First-principles data

CoPdNi2 (P-6m2, No. 187) by DFT-HSE06 → mean density of states in a window of roughly ±0.2 eV centred on E_F 0.410 states/eV per atom, spin polarization P close to the Fermi level -41.37 %, largest single-site spin moment (m_max) 2.194 Bohr magnetons